| Formula | Space group | Case | Method | Remark | Result |
|---|---|---|---|---|---|
| Ti2MoZn3 | P4/mmm | - | v2-sregTM | - | electronic density of states near the Fermi level (within about 0.2 eV) 0.824 states/eV per atom |
| Si5Ge3 | #1 | - | DFT (r2SCAN) | - | mass per unit volume 3.861 g/cm³; mean nearest-neighbour distance 2.356 angstrom; length of lattice vector a 5.848 angstrom; unit-cell edge length b 5.848 angstrom; cell length c 5.848 angstrom; mean nearest-neighbour (NN) distance of silicon for a coordination number of 4 2.402 angstrom |
| Ga2Al2N3P | #35 | +1.5% biaxial strain in the (001) plane | PET-MAD-S 1.6 (machine-learned potential) | - | softest optical mode frequency at q = 0 (negative if unstable) 158.6 1/cm |
| MgTiAuZn | #216 | on the lattice of MgZrAuZn | PET-OMat-S (machine-learned potential) | without LO-TO splitting | highest-frequency Γ mode without LO–TO splitting 219 1/cm |
| SrZnSi2N4 | #82 | - | DFT (PBEsol) | without LO-TO splitting | highest-frequency Γ mode without LO–TO splitting 888 1/cm |
| Ca2LaS3 | P-3m1 | - | PET-OMat-S (machine-learned potential) | without LO-TO splitting | highest-frequency Γ mode without LO–TO splitting 290 1/cm |
| SrClBr | P4/nmm | - | hybrid DFT (HSE06) | - | calculated VBM–CBM gap 5.4 eV |
| NbMo2Ir | Ama2 | - | hybrid DFT (HSE06) | - | E_form -0.2 eV atom⁻¹ |